Within rSCAN, LaBa₂SbO₆ [R3̄] (-0.5% equibiaxial strain in (0001)) is found to have a conduction-band effective mass of 0.67 mₑ.
ScTi2As [Cmcm] was studied in GGA-PBEsol, where its N(E) within ~0.2 eV of E_F equals 1.201 states/eV per atom, its spin polarization ratio near the Fermi energy equals 1.90 %, its Voigt–Reuss–Hill shear modulus equals 54.85 GPa, its E_VRH equals 141.9 GPa, its max. atomic spin moment m_s equals 0.075 μB and its ν_VRH equals 0.293.
CB₄Cl₆O [R3m] (under 1 GPa) was studied in HSE06+BSE, where its binding energy of the lowest zero-momentum exciton equals 2.157 eV, its lowest bright exciton energy equals 3.405 eV and its n_BSE(589 nm) equals 1.889.
Within GGA-PBEsol, PuCs₂O₂F₄ [C2/m] is found to have an atomic volume of 20 Å3/atom.